| Compound | Symmetry | expt. | Theory | Remark | Formation enthalpy [eV/atom] |
|---|---|---|---|---|---|
| Sn7GeO8 | Cm | - | DFT (LDA) | doubtful: it relaxed to a cell whose proportions differ from the given one's by over 8% | -1.38 |
| intermetallic NiAg | P4/mmm | - | DFT (PBEsol) | - | 0.28 |
| Lu2Cr2O7 | I41/amd | - | PBE+U | - | -2.99 |
| Pb2ZrSnO6 | Cm | - | DFT (PBEsol) | - | -2.04 |
| CsPbBrCl2 | P4/mmm | - | DFT (PBEsol) | doubtful: it includes the strain energy of another functional's geometry | -1.48 |
| CSi13 | R3 | - | DFT (PBEsol) | - | 0.05 |
| SnGeO2 | Cm | - | rev-vdW-DF2 | - | -1.26 |
| NaHgSb (sodium mercury antimonide) | P6_3/mmc | - | DFT (PBE) | - | -0.22 |
| PbRu2SnO6 | P4/mmm | - | r2SCAN+rVV10 | doubtful: it includes the strain energy of another functional's geometry | -1.08 |
| AlBNSb | Pmm2 | - | DFT (PBE) | - | 0.03 |
| NaCl-type GaP | - | GaP (zincblende, F-43m): formation enthalpy = -100.4 kJ/mol (298.15 K) | DFT (r2SCAN) | - | -0.02 |
| CuPt-ordered GaP0.5As0.5 | - | - | DFT (PBE) | - | -0.37 |
| TaW3 | Fm-3m | - | DFT (PBEsol) | - | -0.09 |
| Pt2InSb (platinum indium antimonide) | Pmn2_1 | - | rev-vdW-DF2 | - | -0.30 |
| intermetallic Pt8In2Bi | P4/mmm | - | rev-vdW-DF2 | doubtful: it includes the strain energy of another functional's geometry | -0.21 |
| Hf2TiSiO8 | I-4m2 | - | LAK | - | -3.55 |
| In5GaP6 | P3m1 | - | DFT (PBE) | - | -0.24 |
| GeSi13 | R3m | - | DFT (PBEsol) | doubtful: it includes the strain energy of another functional's geometry | 0.01 |
| In4Se (indium selenide) | P-42_1c | - | DFT (PBE) | doubtful: it includes the strain energy of another functional's geometry | -0.06 |
| VMoO5 (vanadium molybdenum oxide) | I4mm | - | WC | doubtful: it includes the strain energy of another functional's geometry | -2.04 |
| ordered WReS1.5Te2.5 | Pm | - | r2SCAN+rVV10 | doubtful: it includes the strain energy of another functional's geometry | -0.20 |
| KBeN (potassium beryllium nitride) | Cmce | - | PET-MAD-S 1.6 (machine-learned potential) | - | -0.67 |
| Zn2SnO4 | Pbam | - | DFT (PBEsol) | - | -1.58 |
| Sr3SnTi2O9 (strontium tin titanium oxide) | P4/mmm | - | DFT (PBE) | - | -2.80 |
| intermetallic Cr2AuPb2 | I4_1/amd | - | DFT (PBE) | - | 0.44 |
| BaPbNb2O6 (barium lead niobium oxide) | P4/mmm | - | optB88-vdW | doubtful: it includes the strain energy of another functional's geometry | -2.74 |
| ordered Zr0.5Ti0.5VN2 | P2/m | - | MACE-MPA-0 (machine-learned potential) | - | -1.33 |
| CuAlBr4 (copper aluminum bromide) | Cmmm | - | DFT (LDA) | - | -1.10 |
| Mg6O4SeS | P-3m1 | - | DFT (PBEsol) | - | -2.06 |
| TaSbO5 | I4mm | - | DFT (PBE) | doubtful: it includes the strain energy of another functional's geometry | -1.74 |
| CSiO4 | F-43m | - | DFT (PBE) | - | -1.67 |
| BaCoFeAs2 (barium cobalt iron arsenide) | I-4m2 | - | PW91 | doubtful: it includes the strain energy of another functional's geometry | -0.52 |